First-principles data

SrBaNb2O6 (P4/mmm) / MACE-MPA-0 (machine-learned potential) / G_H 71.79 GPa / E_Hill 187.7 GPa / second-order elastic constant C11 255.3 GPa / second-order elastic constant C12 142.6 GPa / second-order elastic constant C13 88.65 GPa / second-order elastic constant C33 312.8 GPa